Simulation summary

Crystal & System & Functional & Remark & Result \\
\hline
the reaction Ru(C2H5)Cp(CO)2* → RuCp(CO)2* + C2H5* on Ru(0001) precovered with 1.3 (Cp) per nm² & 1.59 nm² cell & harmonic transition-state theory on RPBE//rev-vdW-DF2 & may be too fast, as any rise to the separated fragments isn't counted & log10 of the forward rate constant in s⁻¹ at 200 °C 6.6; log10 of the forward rate constant in s⁻¹ at 300 °C 7.6; log10 of the forward rate constant in s⁻¹ at 400 °C 8.4; log10 of the reactive sticking probability at 300 °C, assuming no blocking by the layer -9.8 \\
elementary step CH2CHCH* + O* → CHCHCH* + OH* on Mo(110) & - & harmonic transition-state theory on RPBE//rev-vdW-DF2 & - & common logarithm of the rate constant of the forward reaction in s⁻¹ per site, at 200 °C and unit coverages -0.9; common logarithm of the rate constant of the forward reaction in s⁻¹ per site, at 300 °C and unit coverages 1.6; common logarithm of the rate constant of the forward reaction in s⁻¹ per site, at 400 °C and unit coverages 3.3; common logarithm of the rate constant of the back reaction in s⁻¹ per site, at 300 °C and unit coverages 7.5 \\
the reaction AlBrCl2* → AlBrCl* + Cl* on Al/Sc-terminated Al3Sc(111) & - & harmonic transition-state theory on optB88-vdW//rev-vdW-DF2 & the same calculation in rev-vdW-DF2 missed its lab check on barriers & log10 of the forward rate constant in s⁻¹ at 200 °C 10.5; log10 of the forward rate constant in s⁻¹ at 300 °C 10.9; log10 of the forward rate constant in s⁻¹ at 400 °C 11.1; common logarithm of the rate constant of the back reaction in s⁻¹ per site, at 300 °C and unit coverages 9.8; log10 of the reaction probability per gas-surface collision at 300 °C 0.0 \\
reaction cyclo[CH(SiCl)CHCHCHCH]* → cyclo[CH(Si)CHCHCHCH]* + Cl* on Si-terminated hexagonal MoSi2(10-11) & - & harmonic transition-state theory on RPBE//rev-vdW-DF2 & - & log10 of the forward rate constant in s⁻¹ at 200 °C 9.1; log10 of the forward rate constant in s⁻¹ at 300 °C 9.7; log10 of the forward rate constant in s⁻¹ at 400 °C 10.1; common logarithm of the rate constant of the back reaction in s⁻¹ per site, at 300 °C and unit coverages 7.0 \\
reaction Al(hfac)* → Al* + hfac* on Rh(111) & hfac: hexafluoroacetylacetonate & harmonic transition-state theory on rev-vdW-DF2 & this method missed its lab check on barriers & log10 of the forward rate constant in s⁻¹ at 200 °C -2.2; log10 of the forward rate constant in s⁻¹ at 300 °C 0.5; log10 of the forward rate constant in s⁻¹ at 400 °C 2.4; common logarithm of the rate constant of the back reaction in s⁻¹ per site, at 300 °C and unit coverages 10.7 \\
TiSi2(131) surface step SiF3(ad) → SiF2(ad) + F(ad) (Strukturbericht C54, Si/Ti-terminated, cell edges a < b < c) & - & harmonic transition-state theory on optB88-vdW//rev-vdW-DF2 & the same calculation in rev-vdW-DF2 missed its lab check on barriers & log10 of the forward rate constant in s⁻¹ at 200 °C 11.6; log10 of the forward rate constant in s⁻¹ at 300 °C 11.8; log10 of the forward rate constant in s⁻¹ at 400 °C 12.0; common logarithm of the rate constant of the back reaction in s⁻¹ per site, at 300 °C and unit coverages 6.9 \\
the reaction CH2CHC* + O* → CH2CC* + OH* on Ir(211) & - & harmonic transition-state theory on optB88-vdW//rev-vdW-DF2 & the same calculation in rev-vdW-DF2 missed its lab check on barriers & common logarithm of the rate constant of the forward reaction in s⁻¹ per site, at 200 °C and unit coverages -4.2; common logarithm of the rate constant of the forward reaction in s⁻¹ per site, at 300 °C and unit coverages -1.1; common logarithm of the rate constant of the forward reaction in s⁻¹ per site, at 400 °C and unit coverages 1.1; common logarithm of the rate constant of the back reaction in s⁻¹ per site, at 300 °C and unit coverages -1.7 \\